Computed values

crystal & space group & system & functional & remark & result & experimental value \\
\hline
ilmenite-type LiNbO$_{3}$ & - & - & G0W0+BSE & - & binding energy of the lowest zero-momentum exciton 1.190 eV; lowest dipole-allowed exciton energy 4.771 eV; refractive index at λ = 589 nm from the Bethe–Salpeter equation 2.113 & LiNbO3 (R3c): refractive index = 2.214 (single crystal, at 633 nm) \\
orthorhombic SbGa$_{2}$NAs$_{2}$ & #44 & - & LDA & without LO-TO splitting & top zone-centre optical mode 380 cm^-1 & - \\
tetragonal Si$_{7}$C & #115 & +1% biaxial strain in (001), no Poisson relaxation & r2SCAN & doubtful: the average over energy may be far from the value at the Fermi level itself, and can even change the other way & electronic density of states near the Fermi level (within about 0.2 eV) 0.023 states/eV per atom & - \\
tetragonal Pb$_{3}$SnSeTe$_{3}$ & #123 & (001) in-plane biaxial strain of +2% & GAM & - & elastic strain energy 6.842 meV per atom; half-trace of the in-plane stress tensor (compression negative) 1.510 GPa & - \\
SrBe2As2 & I4/mmm & - & BEEF-vdW & - & ΔH$_{f}$ -0.57 eV/atom & - \\
CdZn2HgSTe3 & Amm2 & - & PET-OMat-S (machine-learned potential) & - & polycrystalline transverse sound velocity 1.732 km/s; Debye temperature Θ$_{D}$ from the average sound velocity 185.0 K & - \\
triclinic W-Nb-Ru-Ni compound WNbRuNi & #2 & - & r2SCAN & doubtful: the average over energy may be far from the value at the Fermi level itself, and can even change the other way & electronic density of states near the Fermi level (within about 0.4 eV) 0.718 states/eV per atom & - \\
Ga5N2As3 & R3m & on the lattice of Ga5N2P3 & PBEsol & - & calculated E$_{gap}$ 0.00 eV & - \\
AuGaSTe & Cc & - & r2SCAN & - & V/N 26.3 Å³ per atom & - \\
orthorhombic Al-Cu-Ni compound Al$_{3}$CuNi$_{2}$ & #74 & - & PBEsol & - & ΔH$_{f}$ -0.41 eV/atom & - \\
orthorhombic KCN & #59 & shear strain of +4.5% between the [001] and [100] directions & PBEsol & - & min. optical phonon freq. at Γ (imag. as negative) 53.69 cm^-1; orientationally averaged electronic relative permittivity ε$_{r}$,∞ 2.114; long-wavelength index of refraction (isotropic average) 1.454 & unstrained KCN (cubic, Fm-3m): refractive index = 1.41 (at 589 nm) \\
ScAs3Se4Te2 & Cm & - & HSE06+D3(BJ) & - & calculated E$_{gap}$ 0.93 eV & - \\